DFT results

According to GAM, LaZn2In(001) in Pmma (15.3 Å thick film) has a computed E_gap of 0.0 eV.
According to DFT-r2SCAN, a neutral vacancy on the Ca sublattice in CaIrPtSi2 in P4/nmm (supercell of 30 atoms) has a mean outward displacement of first-shell atoms from the defect site of -0.015 Å and a maximum change in position of a host atom of 0.030 Å.
According to DFT-r2SCAN, Sr4Pd3Au5Sn2Ge6 in Fmm2 has a volume per atom of 22 Å³/atom.
According to DFT-r2SCAN, ScTiGe4(010) in Amm2 (5.6 Å thick film) has a density of states N(E) averaged over approximately E_F ± 0.2 eV of 0.692 states/eV per atom.
At the DFT-r2SCAN level, the (101) surface of La2Sb in P4/nmm (8.2 Å film) shows an average nearest-neighbor distance ⟨d_NN⟩ of 3.256 Å, an extent of the slab's atomic coordinates along the surface normal of 6.433 Å and a closest atom–atom distance of 3.146 Å.
According to M06-HF, rocksaline MgMoN2 has a computed width of the largest electronic gap close to E_F of 6.151 eV and a computed E_LUMO − E_HOMO of 6.151 eV.
At the r2SCAN+D3(BJ) level, a 2D form of Mo2SSeTe2 in Cm (4-layer slab) shows a computed E_gap of 0.7 eV.
At the r2SCAN-L level, Ag2ZnAsS4 in I-4 (remark: doubtful: the cell's symmetry or starting geometry may have kept it from a lower structure) shows a density of states N(E) averaged over approximately E_F ± 0.4 eV of 0.308 states/eV per atom.
At the DFT-PBEsol level, Pt4CuSn in C2/m shows a lowest Γ-point phonon frequency excluding acoustic modes (imaginary reported as negative) of 61.16 cm⁻¹.
According to DFT-r2SCAN, Ba2IrPdIn4(010) in Amm2 (11.3 Å thick film) has a surface energy per unit area of 0.9 J/m².
At the DFT-r2SCAN level, P substituting for C (next to 3 Hf and 3 Ti) in TiHf2C2N in P3m1 (1 out of 8) shows a lattice parameter a of 3.241 Å, a lattice constant c of 7.877 Å, a mean dopant–neighbour distance over the 6 closest atoms of 2.399 Å and a relative variation of the volume per atom of 3.869 %.
According to DFT-PBEsol, VNi3 in P63/mmc has a heat of formation of -0.3 eV/atom.
At the r2SCAN+SOC level, Zr substituting for Ti (next to 8 Ti, 2 W and 4 Zn) in Ti5WZn2 in I4/mmm (1 in 20) shows a density of states N(E) averaged over approximately E_F ± 0.4 eV of 1.199 states/eV per atom.
According to PBE0, Ru substituting for S in GaS in R-3m (1 out of 14) has a computed E_LUMO − E_HOMO of 1.899 eV, a total spin magnetic moment of the cell of 2 μB and a largest local magnetic moment (spin contribution) of 1.733 μB.
At the r2SCAN+D3(BJ) level, Ni10As2Te3Se in Amm2 shows a ρ_calc of 8.024 g cm⁻³, an average nearest-neighbor distance ⟨d_NN⟩ of 2.418 Å, a lattice parameter a of 5.211 Å, a lattice parameter b of 5.209 Å, a lattice constant c of 18.28 Å and a Te–neighbour distance averaged over the 4 closest atoms of 2.482 Å.
At the r2SCAN+rVV10 level, Cr substituting for vanadium (site 2 of 3) in V3RuNi3Si5 in R3m (1 out of 9) shows a density of states N(E) averaged over approximately E_F ± 0.4 eV of 0.475 states/eV per atom, a spin polarization near E_F of 16.55 %, a total spin magnetic moment of the cell of 8.107 μB and a largest local magnetic moment (spin contribution) of 2.996 μB.
At the DFT-HSE06 level, Ta4RhCo(101) in P4/mcc (5.8 Å thick film) (remark: doubtful: it includes the strain energy of another functional's geometry) shows a surface energy per unit area of 2.9 J/m².
According to HSEsol, a 2D form of NbS2 in P-6m2 (1L nanosheet) has a density of states N(E) averaged over approximately E_F ± 0.2 eV of 0.747 states/eV per atom.
At the DFT-r2SCAN level, a neutral vacancy on the Si sublattice in Ba2PtSi in R3m (28-atom supercell, elemental reference states) shows a ΔE_f of 1.4 eV.
According to WC, a neutral P vacancy in BaZn2GaP in I4mm (25-atom cell, from the pure elements) (remark: doubtful: it includes the strain energy of another functional's geometry) has a ΔE_f of 2.3 eV.
According to SCAN+rVV10, a neutral W antisite on the Br site (site 1 of 2) in WCl2Br2 in Immm (supercell of 30 atoms) has a computed E_LUMO − E_HOMO of 0.103 eV.
According to DFT (LDA), Cs3H2F(001) in Immm (19.6 Å thick film) (remark: doubtful: it includes the strain energy of another functional's geometry) has a surface energy per unit area of 0.3 J/m².
At the PET-MAD-S 1.6+D3(BJ) (machine-learned potential) level, Ca8BiSbTe4Br2 in C222 shows a heat of formation of -1.8 eV/atom.
At the HISS level, BaCa2Mg2Sn2(10-11) in R-3m (4.3 Å thick film) shows a density of states N(E) averaged over approximately E_F ± 0.2 eV of 0.427 states/eV per atom.
At the r2SCAN+D3(BJ) level, In3GaTe2Se2 in R3m shows a lattice parameter a of 4.109 Å and a lattice constant c of 51.34 Å.
At the GW (G0W0 from r2SCAN) level, a sheet of PbFI in P4/nmm (1 layer) shows a computed E_gap of 4.0 eV.
At the DFT-HSE06 level, Au2Cu2SnSb(100) in I4mm (4.2 Å thick film) (remark: doubtful) shows a density of states N(E) averaged over approximately E_F ± 0.2 eV of 0.145 states/eV per atom.
At the optPBE-vdW level, Ba4FeBi3O12 in Im-3m (remark: doubtful) shows a density of states N(E) averaged over approximately E_F ± 0.4 eV of 0.126 states/eV per atom and a spin polarization near E_F of -16.29 %.
At the r2SCAN+D3(BJ) level, Mo3VS5Se3 in P3m1 shows a lattice parameter a of 3.220 Å and a lattice constant c of 25.02 Å.
According to DFT (LDA), a 2D form of NbMoS3Se in Pm (2-layer slab) has a density of states N(E) averaged over approximately E_F ± 0.2 eV of 0.594 states/eV per atom.
According to DFT-PBEsol, a neutral H interstitial in CaCuF6 in R-3 (supercell of 32 atoms) has a density of states N(E) averaged over approximately E_F ± 0.4 eV of 0.283 states/eV per atom, a spin polarization near E_F of 77.22 %, a total spin magnetic moment of the cell of 5 μB and a largest local magnetic moment (spin contribution) of 0.666 μB.
At the DFT-PBEsol level, a neutral Ti antisite on the Pd site in Ti2Pd2GaBi in I-42d (24-atom supercell, elemental reference states) shows a ΔE_f of 3.4 eV.